Computed values

Formula, Space group, Theory, Result
trigonal IrNi₂Sb₆, #162, r²SCAN, zz component of the Ir electric-field-gradient tensor in its principal axis system -4.00 ×10²¹ V/m²; EFG asymmetry parameter η at the Ir site 0.00
monoclinic Ca₂CrMoO₆, #14, r2SCAN+U, zz component of the Ca electric-field-gradient tensor in its principal axis system 1.87 ×10²¹ V/m²; EFG asymmetry parameter η at the Ca site 0.81; magnitude of the Ca quadrupole coupling constant 1.84 MHz; highest Ca NQR frequency 0.367 MHz; zz component of the Cr electric-field-gradient tensor in its principal axis system 1.55 ×10²¹ V/m²; EFG asymmetry parameter η at the Cr site 0.08
ZrTiCuAu, P4mm, r²SCAN, zz component of the Au electric-field-gradient tensor in its principal axis system -16.5 ×10²¹ V/m²; EFG asymmetry parameter η at the Au site 0.00; magnitude of the Au quadrupole coupling constant 218 MHz; highest Au NQR frequency 109 MHz
LaPtAuSn2, P4/nmm, r²SCAN, zz component of the Au electric-field-gradient tensor in its principal axis system -14.9 ×10²¹ V/m²; EFG asymmetry parameter η at the Au site 0.00; magnitude of the Au quadrupole coupling constant 197 MHz; highest Au NQR frequency 98.7 MHz
CaLa5Zn4, P4/mmm, r²SCAN, zz component of the Ca electric-field-gradient tensor in its principal axis system 0.80 ×10²¹ V/m²; EFG asymmetry parameter η at the Ca site 0.00; magnitude of the Ca quadrupole coupling constant 0.791 MHz; highest Ca NQR frequency 0.170 MHz
orthorhombic Ba₂In₄IrPd, #38, r²SCAN, zz component of the Ir electric-field-gradient tensor in its principal axis system 22.5 ×10²¹ V/m²; EFG asymmetry parameter η at the Ir site 0.18; magnitude of the Ir quadrupole coupling constant 444 MHz; highest Ir NQR frequency 223 MHz
orthorhombic Ge₃La₃Pt₂, #63, r²SCAN, zz component of the Pt electric-field-gradient tensor in its principal axis system 44.1 ×10²¹ V/m²; EFG asymmetry parameter η at the Pt site 0.00
monoclinic Au₂La₄Pd₅, #10, r²SCAN, zz component of the Au electric-field-gradient tensor in its principal axis system 30.5 ×10²¹ V/m²; EFG asymmetry parameter η at the Au site 0.49; magnitude of the Au quadrupole coupling constant 403 MHz; highest Au NQR frequency 210 MHz
tetragonal Ca₂Pt₃RhSi₄, #115, r²SCAN, zz component of the Rh electric-field-gradient tensor in its principal axis system -1.82 ×10²¹ V/m²
orthorhombic AuCa₂Sr, #62, r²SCAN, zz component of the Sr electric-field-gradient tensor in its principal axis system -4.44 ×10²¹ V/m²; EFG asymmetry parameter η at the Sr site 0.85; magnitude of the Sr quadrupole coupling constant 32.8 MHz; highest Sr NQR frequency 5.12 MHz; zz component of the Ca electric-field-gradient tensor in its principal axis system 1.98 ×10²¹ V/m²; EFG asymmetry parameter η at the Ca site 0.47
tetragonal Ba₄LaMg₅, #123, r²SCAN, zz component of the La electric-field-gradient tensor in its principal axis system 8.04 ×10²¹ V/m²; magnitude of the La quadrupole coupling constant 40.0 MHz; highest La NQR frequency 8.58 MHz
triclinic AuBr₁₀Y₆, #2, r2SCAN+rVV10, zz component of the Au electric-field-gradient tensor in its principal axis system -3.87 ×10²¹ V/m²; EFG asymmetry parameter η at the Au site 0.27; magnitude of the Au quadrupole coupling constant 51.2 MHz; highest Au NQR frequency 25.9 MHz
monoclinic CaPtSi, #14, r²SCAN, zz component of the Pt electric-field-gradient tensor in its principal axis system 33.8 ×10²¹ V/m²; EFG asymmetry parameter η at the Pt site 0.13
triclinic C₆H₈Br₂HgN₂, #2, r2SCAN+rVV10, zz component of the Hg electric-field-gradient tensor in its principal axis system -34.1 ×10²¹ V/m²; EFG asymmetry parameter η at the Hg site 0.42; magnitude of the Hg quadrupole coupling constant 319 MHz; highest Hg NQR frequency 164 MHz
hexagonal PtRu₃, #187, r²SCAN, zz component of the Pt electric-field-gradient tensor in its principal axis system 1.47 ×10²¹ V/m²; EFG asymmetry parameter η at the Pt site 0.00
rhombohedral F₆Hg₂LiNa, #148, r²SCAN, zz component of the Hg electric-field-gradient tensor in its principal axis system 28.9 ×10²¹ V/m²; EFG asymmetry parameter η at the Hg site 0.00; magnitude of the Hg quadrupole coupling constant 270 MHz; highest Hg NQR frequency 135 MHz
tetragonal Cr₂GaV, #131, r²SCAN, zz component of the V electric-field-gradient tensor in its principal axis system 1.32 ×10²¹ V/m²; EFG asymmetry parameter η at the V site 0.78; magnitude of the V quadrupole coupling constant 1.66 MHz; highest V NQR frequency 0.333 MHz; zz component of the Cr electric-field-gradient tensor in its principal axis system -1.35 ×10²¹ V/m²; EFG asymmetry parameter η at the Cr site 0.59
monoclinic GeIrSe₄, #12, r2SCAN+rVV10, zz component of the Ir electric-field-gradient tensor in its principal axis system -8.64 ×10²¹ V/m²; EFG asymmetry parameter η at the Ir site 0.20
tetragonal Al₂SbY₅, #140, r²SCAN, zz component of the Al electric-field-gradient tensor in its principal axis system -1.35 ×10²¹ V/m²; EFG asymmetry parameter η at the Al site 0.85; magnitude of the Al quadrupole coupling constant 4.80 MHz; highest Al NQR frequency 1.30 MHz
tetragonal Au₂HfPd₆, #136, r²SCAN, zz component of the Hf electric-field-gradient tensor in its principal axis system 1.40 ×10²¹ V/m²; EFG asymmetry parameter η at the Hf site 0.02; magnitude of the Hf quadrupole coupling constant 114 MHz; highest Hf NQR frequency 24.5 MHz; zz component of the Au electric-field-gradient tensor in its principal axis system -10.4 ×10²¹ V/m²; EFG asymmetry parameter η at the Au site 0.01
CoPt2Sn4, R-3m, r²SCAN, zz component of the Pt electric-field-gradient tensor in its principal axis system -7.89 ×10²¹ V/m²; EFG asymmetry parameter η at the Pt site 0.15
tetragonal AuCaGe₂Pd, #119, r²SCAN, zz component of the Au electric-field-gradient tensor in its principal axis system 3.63 ×10²¹ V/m²; EFG asymmetry parameter η at the Au site 0.00; magnitude of the Au quadrupole coupling constant 48.0 MHz; highest Au NQR frequency 24.0 MHz
orthorhombic B₄Fe₂Ir₂RhY₂, #69, r²SCAN, zz component of the Ir electric-field-gradient tensor in its principal axis system 24.0 ×10²¹ V/m²; EFG asymmetry parameter η at the Ir site 0.88; magnitude of the Ir quadrupole coupling constant 474 MHz; highest Ir NQR frequency 266 MHz
monoclinic CaIrP₂Rh, #12, r²SCAN, zz component of the Ir electric-field-gradient tensor in its principal axis system 8.24 ×10²¹ V/m²; EFG asymmetry parameter η at the Ir site 0.84; magnitude of the Ir quadrupole coupling constant 163 MHz; highest Ir NQR frequency 90.4 MHz